Task: estimate the HSE06 hybrid DFT result for GaCsSi7Te12 in R3.
Answer: average volume per atom 45.7 A^3/atom

Q: What does r2SCAN meta-GGA give for CaGeP2S6 in P1?
A: The average volume per atom is 24.7 A^3/atom.

Q: What does r²SCAN+rVV10 give for Al2ZnBa3Si3 in P-62m?
A: The average volume per atom is 27.2 A^3/atom.

Q: What does r2SCAN meta-GGA give for Ta2ZrScN4 in P-3m1?
A: The average volume per atom is 11.0 A^3/atom.

Q: What does r2SCAN meta-GGA give for Al3Ga2SI9 in P1?
A: The average volume per atom is 44.4 A^3/atom.

Task: estimate the HSE06+D3 result for K2Li2BaBi2 in R-3m.
Answer: average volume per atom 31.5 A^3/atom

Q: What does r²SCAN+rVV10 give for PtIrHfScSb2 in Pmm2?
A: The average volume per atom is 20.9 A^3/atom.

Task: estimate the r2SCAN meta-GGA result for Ga7N6 in P3m1.
Answer: average volume per atom 12.1 A^3/atom

Task: estimate the r2SCAN meta-GGA result for Dy8CP6 in Fm-3m.
Answer: average volume per atom 23.4 A^3/atom

Task: estimate the r2SCAN meta-GGA result for SnInPd2 in Fm-3m.
Answer: average volume per atom 17.9 A^3/atom

Task: estimate the r²SCAN+rVV10 result for La2Ge2Te in R-3m.
Answer: average volume per atom 27.9 A^3/atom

Q: What does r2SCAN meta-GGA give for ZnFe in P4/mmm?
A: The average volume per atom is 12.5 A^3/atom.

Task: estimate the HSE06 hybrid DFT result for CuCs3SiTe4 in P212121.
Answer: average volume per atom 41.5 A^3/atom

Q: What does r²SCAN+rVV10 give for ZnB4N4 in P-6m2?
A: The average volume per atom is 9.8 A^3/atom.

Task: estimate the r2SCAN meta-GGA result for TiPbRa2O6 in Fm-3m.
Answer: average volume per atom 14.6 A^3/atom

Q: What does r2SCAN meta-GGA give for OsTmH5 in Cmcm?
A: The average volume per atom is 8.4 A^3/atom.